{"compound": "aminated monoclinic HfO2(001), with 3.8 bridging NH2 and 3.8 bridging OH per nm²", "system": "surface Hf atom (bonded to 5 O and N, and to F of the adsorbate; 1.2 Å below the adsorbate-free surface's top heavy atom) beside reacted HF (split into F (on Hf) and H (on N)), coverage 0.95 per nm²", "method": "r2SCAN ΔSCF on r2SCAN+rVV10 geometries", "remark": "its lab check passed, but had no case like this; the surface is metastable, as it has a lower form; its calibration, in a metal, may not carry over; other products may be lower; less sure for a transition metal in a compound", "core-level Hf 4f7/2 binding energy (from the vacuum level of the adsorbate-free surface, calibrated to one measured line) [eV]": 20.88}